First-principles data

* amorphous SiO2 with 4.1 OH per 100 Å² of surface, reaction [C2H5O]* + MoF6 → F* + [C2H5O]MoF5 at a full inhibitor layer of ethanol (bound by EtOH + OH* → C2H5O* + H2O; 3.4 per nm²), less one molecule per cell,, in-plane cell area 1.45 nm²: r2SCAN+rVV10 (remark: one patch of a glass that a learned potential made; the slab has a lower form) Bader charge of the reacting Si atom at the transition state 3.35 e, Bader charge of the reacting O atom at the transition state -1.23 e, Bader charge of the reacting Mo atom at the transition state 3.16 e, Bader charge of the reacting F atom at the transition state -0.73 e
* gaseous NiI, name: nickel monoiodide: B2GP-PLYP-D3(BJ)//ωB97X-D3(BJ) (remark: not checked against measurements; the double hybrid and the other functionals disagree; includes a large, rough spin-orbit shift; a ground state's spin is unsure; an electronic state is unsure) adiabatic ionization energy 9.28 eV
* amorphous 1:3:2 indium-gallium-zinc oxide, H atom (neighbours Zn at 1.57 Å (which has 3 O); nearest O at 2.73 and 2.95 Å) at an O vacancy holding one H (charge -1; as H on metal; the missing O was bonded to 1 In, 1 Ga and 1 Zn; nearest metals Zn at 1.8 Å, In at 2.3 Å, Ga at 2.8 Å, Zn at 3.2 Å and Ga at 3.5 Å): LAK on r2SCAN geometries (remark: such values missed their lab check, which had only other elements; a learned potential made the glass; metals trap two of the electrons, and in HSE06 such forms are almost never as stable as charge +1; includes a lasting rearrangement of the glass) quadrupole coupling C_Q of ²H 0.067 MHz, field-gradient asymmetry η 0.11
* the aqueous equilibrium [Ru(C6H5N3)(H2O)5]³⁺ ⇌ [Ru(C6H5N3)(OH)(H2O)4]²⁺ + H⁺, ligand, in any protonation state: benzotriazole: r2SCAN-D4/SMD//B3LYP-D4 with no outer waters and a literature proton hydration energy (remark: the same calculation in ωB97M-V/SMD missed its lab check; the method's mean absolute error on like measurements is 4.0 log units) pKa at 25 °C -8.7
* a Si dangling bond (backed by two C and one N) near the interface of nitrided SiO2 on 4H-SiC(11-20), 0.6 Å into the 4H-SiC from interface 2, total charge 0, reaction: Si• + H2 → Si-H + H: r2SCAN+rVV10 (remark: one path at one site in one model; the end was held apart, and is no minimum; a doubtful saddle; no saddle lies above both ends; the same calculation in HSE06 missed its lab check) reverse barrier 0.00 eV
* β-Si3N4(0001) surface with 6.0 NH2/nm² and 6.0 NH/nm², reaction N-H* + N-SiCl3* → (N)2SiCl2* + HCl (later ligand exchange; following N-H* + SiCl4 → N-SiCl3* + HCl; the grafted Si is bonded to one NH of the surface), in-plane supercell area 1.50 nm²: r2SCAN+rVV10 (remark: not checked against measurements) reaction energy (to the separated products) 1.23 eV, reaction energy (to the adsorbed products, before desorption) 0.32 eV, desorption energy of the gaseous product 0.90 eV
* Al_i in a-SiCN:H ([H] = 21 at.%), total cell charge 0, mean over cells of the lowest-energy site: HSE06 on r2SCAN geometries (remark: not checked against measurements; the glass is a bond-switching model; the guest binds to a flaw of the glass in some cells; an electronic state is unsure) solution energy (against a free Al atom) -5.52 eV
* a-SiCN:H with 39 at.% H (modeled as Si36N22C28H54), reaction Si-H + H2 → Si-H + H2 of one molecule with one Si-H bond, 3-bond average, typical sites: PBE0-D3(BJ) on r2SCAN+rVV10 geometries (remark: the same calculation in r2SCAN+rVV10 missed its lab check on reaction energies; the glass is a bond-switching model; an exchange, so it measures only a rearrangement of the glass) reaction energy (from the free gas and the empty glass, with the by-product removed to the gas, negative if favourable) 0.00 eV
* gas-phase dissociative electron attachment e⁻ + InMe(NMe2)2 → In(NMe2)2⁻ + CH3: PBE0-D3(BJ)//ωB97X-D3(BJ) (remark: not checked against measurements) thermochemical threshold energy at 0 K 0.61 eV
* h-BN, substitutional palladium impurity at the boron site: DD-RSH-CAM emission width at 300 K (hole capture at charge -1) 0.58 eV
* layer of adsorbed SiH3 on silicon-terminated NbSi2 (10-12), slab cell with a surface area of 1.53 nm²: RPBE//rev-vdW-DF2 (remark: not checked against measurements; at best metastable in rev-vdW-DF2; lies above a mixture of thinner and denser layers in rev-vdW-DF2) mean formation energy per adsorbate (9.1 per nm², against SiH4(g) and H2(g)) 0.41 eV
* otherwise H-covered Si(001)-2×1, reaction SiH2Cl2(g) → SiH2Cl* + Cl* (dissociative adsorption; SiH2Cl goes to the C atom and Cl to the Si atom) at the two atoms of one dimer (bare Si and bare C), 2.36 nm² cell: transition-state theory on RPBE//r2SCAN+rVV10 (remark: r2SCAN+rVV10 missed its lab check on barriers) log10 of the rate of crossing the barrier in s⁻¹ (from the gas at 1 Torr, per free site, 400 °C) -1.4, log10 of the rate of crossing the barrier in s⁻¹ (from the gas at 1 Torr, per free site, 600 °C) -0.7, log10 of the rate of crossing the barrier in s⁻¹ (from the gas at 1 Torr, per free site, 800 °C) -0.2, log10 of the rate of crossing the barrier in s⁻¹ (from the gas at 1 Torr, per free site, 1000 °C) 0.2
* hydrogen-passivated silicon (001) 2×1 surface at −3.0% strain parallel to the surface, reaction H* + H* → H2(g) (recombinative desorption) with one atom from each of two neighbouring top atoms that aren't dimerised (SiH-H and SiH-H), in-plane supercell area 2.22 nm²: ωB97M-V//r2SCAN+rVV10 (remark: r2SCAN+rVV10 missed its lab check on barriers; a lower path may exist) activation barrier 2.93 eV, reverse barrier (from the adsorbed products) 2.73 eV
* a-SiBCN (8 at.% H, Si28B24N54C8H10 supercell), reaction B-C + H2O → B-OH + H-C of one molecule with one B-C bond, at one 1.59 Å bond picked for a low transition state, with the attacked B bonded to 2 N and 1 C, and the leaving C to 3 B and 1 Si at angles of 99°, 116° and 126° to the bond, with the molecule beside it, before it reacts: r2SCAN+rVV10 (remark: the glass is a bond-switching model) distance from the attacked B to the leaving C 1.66 Å, distance from the attacked B to the molecule's O 1.61 Å, distance from the molecule's O to the transferred H 1.00 Å, distance from the leaving C to the transferred H 2.38 Å
* HfZrO4 [Pc], C on O's site next to N on O's site, an ordered alloy, in its lowest form at each charge: r2SCAN meta-GGA (remark: not checked against measurements) relaxation volume (charge +3, Fermi level at the valence band top) 7.9 Å³, relaxation volume (charge +3, Fermi level at the conduction band bottom) 14.2 Å³, slope of the formation energy with tensile biaxial strain in the (001) plane (charge +3, Fermi level at the valence band top) -89 meV/%, slope of the formation energy with tensile strain under uniaxial stress along [100] (charge +3, Fermi level at the valence band top) -119 meV/%
* the aqueous cleavage of the Si-O bond of SiF3-OB(OH)3⁻ (a cluster model of borosilicate glass) by water (helped by H3PO4), 3 further explicit waters, etchant at 1 mol/L, associative path: ωB97M-V/SMD//B3LYP-D4 (remark: this method missed its lab check) electronic energy of the reactant complex relative to the separated reactants -66.4 kJ/mol, electronic energy of the first transition state relative to the separated reactants (Si-O forms) -52.1 kJ/mol, electronic energy of the first intermediate relative to the separated reactants (adduct) -68.4 kJ/mol, electronic energy of the second transition state relative to the separated reactants (H transfer) -48.2 kJ/mol, electronic energy of the second intermediate relative to the separated reactants (adduct) -83.5 kJ/mol, electronic energy of the third transition state relative to the separated reactants (H transfer) -59.1 kJ/mol
* Si nitride Si-N bond cleavage by F⁻ (SiF3-NHSiH3 cluster, water as solvent), no further explicit waters, etchant at 1 mol/L, associative path: ωB97M-V/C-PCM//B3LYP-D4 (remark: this method missed its lab check; the change with temperature is unreliable; rough, as its top isn't a saddle; with so few waters the separated reactants lie too high, so the etchant seems too reactive; ωB97M-V's Si-N barriers are far below those from measured etch rates) log10 of the Eyring rate per bond in s⁻¹ (80 °C, 1 mol/L of etchant) -18.9
* TiCl4 adsorbed on bare Al(111), coverage 0.91 per nm², intact: r2SCAN+rVV10 shortest bond from adsorbate Ti to surface Al 2.72 Å, shortest bond from adsorbate Cl to surface Al 2.29 Å, largest change in Ti-Cl bond length on adsorption 0.321 Å
* single H2O inserted into amorphous In-Ga-Zn oxide (2:3:1 cation ratio) as an intact molecule or an OH pair, at a site beside a void where it rests at charge 0 as two hydroxyls, with O bonded to Ga at 2.03 Å, In at 2.29 Å, In at 2.57 Å, and O bonded to Zn at 2.08 Å, In at 2.16 Å, Ga at 2.28 Å, Fermi level at the conduction band minimum, against water vapour: r2SCAN meta-GGA (remark: a learned potential made the glass; not checked against measurements, and a related check on crystals missed; without dispersion; one site in one model) formation energy (charge 0) -0.98 eV
* gas-phase reaction ZnMe(NHEt) → ZnMe + NHEt: ωB97M-V//PBE0-D3(BJ) (remark: not checked against measurements) bond dissociation enthalpy at 298 K 319.9 kJ/mol, Gibbs energy of reaction at 298 K and 1 bar 275 kJ/mol, Gibbs energy of reaction at 500 K and 1 bar 242 kJ/mol, Gibbs energy of reaction at 700 K and 1 bar 209 kJ/mol
* bare Cu(111) versus methylated amorphous SiO2 (a model of SiOCH), with 2.8 Si-CH3 and 1.4 OH per nm², initial uptake of bis(ethylcyclopentadienyl)ruthenium after the inhibitor hexafluoroacetylacetone (enol) (100 Pa; a layer with a one-molecule gap in each cell wherever it stays), precursor at 10 Pa: transition-state theory on r2SCAN+rVV10 (no better than guessing on published processes) (remark: this method missed its lab check on sticking probabilities; first steps on ideal surfaces, not a film's selectivity; one patch of a glass that a learned potential made; the limits are for a further step that takes 1 s or no time; the slab may have a lower form; this approach missed its lab check on selectivity; uptake on Cu(111) may be too high; uptake on SiOCH may be too high) lower limit of log10 of the uptake rate on Cu(111) over that on SiOCH (150 °C) 12.5, upper limit of log10 of the uptake rate on Cu(111) over that on SiOCH (150 °C) 22.8
* gas-phase dissociative ionization e⁻ + SiMe(SiH3) → SiMe⁺ + SiH3 + 2 e⁻: ωB97M-V//ωB97X-D3(BJ) (remark: not checked against measurements) thermochemical threshold energy at 0 K 9.42 eV
* production of SiCl3⁻ plus GeCl3 by dissociative attachment of a free electron to vapor-phase Ge(SiCl3)Cl3: ωB97M-V//ωB97X-D3(BJ) (remark: not checked against measurements) thermochemical threshold energy at 0 K -0.10 eV
* gaseous IrO2I⁻, doublet, anion of: iododioxoiridium: ωB97X-D3(BJ) Ir-O distance (center to ligand) 1.726 Å, Ir-I distance 2.560 Å, I-Ir-O angle 116 degrees, O-Ir-O angle 129 degrees
* amorphous SiO2 layer on beta-Ga2O3(010), O atom (bonded to 1 Si at 1.59 Å and 1 Ga at 1.82 Å with an angle of 157°; 1.0 Å into the β-Ga2O3 from the interface) in a stack: HSE06 ΔSCF (remark: atoms' shifts narrowly missed their lab check; one small model of the interface) core-level O 1s binding-energy shift (relative to the mean line inside the β-Ga2O3) -0.87 eV
* bare Ru(0001), C atom (in C10H10ClHf; bonded to H, 2 C and Hf; one of 8 alike) of reacted HfCp2Cl2 (split into C10H10ClHf (on Ru) and Cl (on Ru)), coverage 0.99 per nm²: r2SCAN on r2SCAN+rVV10 geometries (remark: other products may be lower; a charge-transfer final state, so the main line may lie higher) Bader charge of C (with the core hole, counting its charge) -1.29 e, adsorbate's gain of Bader electrons with the core hole (which overstates the charge transfer) 0.79
* gaseous cyclo[C(CH3)(SiI3)CHCHCHCH], 10 Pa in N2 diluent (100 Pa): unimolecular rate theory on r2SCAN-D4//PBE0-D3(BJ) (remark: the same calculation in ωB97M-V missed its lab check on main-group rates; faster routes may be missing) log10 of an upper bound on the total one-step unimolecular decomposition rate in s⁻¹ (100 °C) -10.8, log10 of an upper bound on the total one-step unimolecular decomposition rate in s⁻¹ (200 °C) -4.1, log10 of an upper bound on the total one-step unimolecular decomposition rate in s⁻¹ (300 °C) 0.2, log10 of an upper bound on the total one-step unimolecular decomposition rate in s⁻¹ (400 °C) 3.1, temperature at which an upper bound on the total one-step unimolecular decomposition rate reaches 0.01 s⁻¹ 245 °C
* Rh(C2H4)2Cp adsorbed on Al/Rh-terminated RhAl(110): optB88-vdW//rev-vdW-DF2 (remark: the same calculation in rev-vdW-DF2 missed its lab check) formation energy (against Rh(C2H4)2Cp(g)) -0.84 eV, formation energy (against Rh(s), CH4(g) and H2(g)) 9.52 eV
* gaseous AsI2, name: arsenic diiodide: binary-encounter-Bethe (BEB) theory on Hartree-Fock orbitals with an ωB97M-V threshold (remark: not checked against measurements) total electron-impact ionization cross section at 70 eV 14.1 Å², total electron-impact ionization cross section at 100 eV 12.7 Å², total electron-impact ionization cross section at 200 eV 9.14 Å², total electron-impact ionization cross section at 500 eV 4.96 Å², total electron-impact ionization cross section at 1000 eV 2.91 Å²
* zinc-blende Ge0.5Si0.5, substitutional ruthenium impurity at the silicon site, best-case growth conditions for incorporation, μ_Ru = -1.7 eV and μ_Si = 0 eV with the elemental standard states as zero: r2SCAN with HSE06 band edges (remark: not checked against measurements) formation energy with Fermi level at valence band top (charge 0) 3.05 eV, formation energy with Fermi level at valence band top (charge -1) 4.08 eV, formation energy with Fermi level in mid gap 3.05 eV
* added Hf atom in a-TaN, starting positions at the largest voids, after relaxation, mean over sites: RPBE on r2SCAN geometries (remark: the same calculation in r2SCAN missed its lab check; a learned potential made the glass; single hops understate the barrier to diffusion) barrier of the easiest single hop 2.01 eV, solution energy at the easiest hop's saddle (against bulk Hf) 1.47 eV
* gas-phase reaction SiH(NMe2)3 + H2O → SiH(NMe2)2(OH) + HNMe2: transition-state theory on ωB97M(2)//PBE0-D3(BJ) (remark: not checked against measurements; the barrier from the reactants' complex may be much higher) log10 of the rate per molecule in s⁻¹ under 100 Pa of the co-reactant (200 °C) -6.0, log10 of the rate per molecule in s⁻¹ under 100 Pa of the co-reactant (300 °C) -4.6, log10 of the rate per molecule in s⁻¹ under 100 Pa of the co-reactant (400 °C) -3.7